First-principles data

When Ba5 O13 Sn4 (space group I4/mmm, no. 139) is calculated with DFT (r2SCAN), the formation energy is -2.5 eV/atom. We ran hybrid DFT (HSE06) on As1 K2 Mg2 P1 (space group P4mm, no. 99) and found that its formation energy is -0.8 eV/atom. When Sr2YNbO6 (space group P21/c) is calculated with DFT (PBEsol), the formation energy is -3.2 eV/atom. We ran DFT (r2SCAN) on MoCr3C2N2 (space group Fmm2) and found that its formation energy is -0.2 eV/atom. We ran r2SCAN+rVV10 on Re1 S1 Se1 (space group F-43m, no. 216) and found that its formation energy is -0.6 eV/atom. When Ge1 Zn15 (space group P-6m2, no. 187) is calculated with r2SCAN+rVV10, the formation energy is 0.1 eV/atom. We ran r2SCAN+rVV10 on Mg1 O12 Rb2 Sb4 (space group R-3, no. 148) and found that its formation energy is -1.9 eV/atom. We ran DFT (LDA) on Al4 N3 Zr6 (space group Cmcm, no. 63) and found that its formation energy is -1.2 eV/atom.